the reaction BH2F* → BH2* + F* on Mo(321) by rev-vdW-DF2 → B-F distance in the transition state (breaking bond) 1.88 Å, magnitude of the transition state's imaginary frequency (rigid slab) 309 cm-1, net Bader charge on the adsorbate in the transition state -1.07 e, zero-point correction to the forward barrier -0.04 eV